formula & system & theory & remark & result \\
\hline
a free-standing (0001) film of 7 cation layers cut from α (corundum, R-3c) Al2O3 & indexed on a 4.8 × 4.8 × 13.0 Å cell, 2×2 cell, bare, doped with 1 La for Al per 78 Å² cell, dopants in the second cation layer & LDA on r2SCAN+rVV10 geometries & not checked against measurements & solution energy (taking up hexagonal La2O3 and giving off corundum) 3.071 eV per La; change on doping in the vacuum-level step (face near the dopants minus far face) -0.99 eV \\
freestanding (101)-oriented tetragonal ZrO2 (P42/nmc) thin film with a thickness of 6 cation layers & indexed on a 3.6 × 3.6 × 5.2 Å cell, with 2 H2O taken up on each face, doped with 2 La for Zr and 1 O vacancy per 45 Å² cell, dopants in the second cation layer & one-shot HSE06 on r2SCAN+rVV10 orbitals and geometries & not checked against measurements; includes a lasting rearrangement of the host & solution energy (taking up hexagonal La2O3 and giving off monoclinic ZrO2) -0.241 eV per La \\
free-standing (100) slab of polar orthorhombic (Pca21) Hf0.5Zr0.5O2 with 6 cation layers & polar axis c, Hf and Zr in alternate planes, 1×2 cell, bare, doped with 1 La for Hf and 1 F for O per 51 Å² cell, dopants in the middle layers & one-shot HSE06 on r2SCAN+rVV10 orbitals and geometries & not checked against measurements & solution energy (taking up hexagonal La2O3 and HF and giving off monoclinic HfO2 and H2O) -0.211 eV per La \\
a free-standing (111) film of 6 cation layers cut from monoclinic (P21/c) HfO2 & bare, doped with 2 La for Hf and 1 O vacancy per 49 Å² cell, dopants in the outermost cation layer & r2SCAN on r2SCAN+rVV10 geometries & not checked against measurements & solution energy (taking up hexagonal La2O3 and giving off monoclinic HfO2) -0.791 eV per La; change on doping in the vacuum-level step (face near the dopants minus far face) -0.63 eV \\